Calculated properties

| Compound | System | Theory | Remark | Thermochemical threshold energy at 0 K [eV] |
|---|---|---|---|---|
| CuCl⁺ + N2 + 2e⁻ channel in electron ionization of gas-phase CuCl(N2) | - | CCSD(T)//ωB97X-D3(BJ) | not checked against measurements | 11.34 |
| dissociative electron attachment to gas-phase Mo(OH) giving OH⁻ and Mo | - | B2GP-PLYP-D3(BJ)//ωB97X-D3(BJ) | not checked against measurements | 1.91 |
| gas-phase electron-impact dissociative ionization e + InCl2(NH2) → InCl(NH2)⁺ + Cl + 2e | - | PBE0-D3(BJ)//ωB97X-D3(BJ) | not checked against measurements | 11.21 |
| dissociative attachment process e + CHClBrI → Cl⁻ + CHBrI in the gas phase | - | ωB97M-V//ωB97X-D3(BJ) | not checked against measurements | -0.40 |
| the gas-phase dissociative ionization e⁻ + Si(NMe2)(OMe)2 → Si(NMe2)(OMe)⁺ + OCH3 + 2 e⁻ | - | B2GP-PLYP-D3(BJ)//ωB97X-D3(BJ) | not checked against measurements | 10.71 |
| ion-pair production in the gas phase (e + CCl2I2 → CClI2⁺ + Cl⁻ + e) | - | ωB97M-V//ωB97X-D3(BJ) | not checked against measurements | 6.93 |
| the gas-phase ion-pair formation e⁻ + MoO2(OH)2 → MoO(OH)2⁺ + O⁻ + e⁻ | - | r2SCAN-D4//ωB97X-D3(BJ) | not checked against measurements | 13.13 |
| the gas-phase dissociative electron attachment e⁻ + BBr3(py) → BBr3⁻ + pyridine | py: pyridine | r2SCAN-D4//ωB97X-D3(BJ) | not checked against measurements | 0.16 |
| the gas-phase dissociative electron attachment e⁻ + RuMeCl → RuCl⁻ + CH3 | - | PBE0-D3(BJ)//ωB97X-D3(BJ) | not checked against measurements; a ground state's spin is unsure | 0.90 |
| dissociative attachment process e + TiH2Cl2 → Cl⁻ + TiH2Cl in the gas phase | - | PBE0-D3(BJ)//ωB97X-D3(BJ) | not checked against measurements | 0.79 |
| gas-phase dissociative electron attachment e⁻ + Ti(NMe2)2(OH)2 → Ti(NMe2)2(OH)⁻ + OH | - | r2SCAN-D4//ωB97X-D3(BJ) | not checked against measurements; a ground state's spin is unsure | 4.91 |
| gas-phase dissociative electron attachment e⁻ + Ge(vinyl)4 → Ge(vinyl)3 + C2H3⁻ | - | ωB97M-V//ωB97X-D3(BJ) | not checked against measurements | 2.96 |
| the gas-phase dissociative electron attachment e⁻ + LaMe2(OH) → LaMe(OH)⁻ + CH3 | - | r2SCAN-D4//ωB97X-D3(BJ) | not checked against measurements | 1.90 |
| gas-phase EI fragmentation AlCl2(OSiH3) + e⁻ → [SiH3O]⁺ (rearrangement ion) + AlCl2 + 2e⁻ | - | ωB97M-V//ωB97X-D3(BJ) | not checked against measurements | 11.84 |
| gas-phase dissociative electron attachment e⁻ + InMe2(OMe) → InMe2⁻ + OCH3 | - | ωB97M-V//ωB97X-D3(BJ) | not checked against measurements | 2.12 |
| the gas-phase ion-pair formation e⁻ + Sn(NMe2) → Sn⁺ + NMe2⁻ + e⁻ | - | PBE0-D3(BJ)//ωB97X-D3(BJ) | not checked against measurements | 9.21 |